Computed values

HSE06 run on K6Na6BiSb3 in Cm (remark: doubtful: it includes the strain energy of another functional's geometry) finished: energy of mixing from K3Na3Bi2 and K3Na3Sb2 in the P3m1 structure = -0.221 meV/atom